DFT results

When monoclinic ordered Hf0.5Ti0.5Te2 (P2/m) is calculated with r²SCAN+rVV10, the E_exf per unit area is 21.4 meV Å⁻², the E_exf is 93 meV/atom, the N(EF) of the monolayer is 0.34 per eV per atom, the work function W of the 2D sheet is 4.93 eV and the overall nucleus-to-nucleus thickness of the 2D sheet is 3.50 Å.

We ran r2SCAN on the (0001) surface of Ba6PdCu (P-31c) (ending in Cu over 3 Ba) and found that its E_vac − EF is 2.94 eV.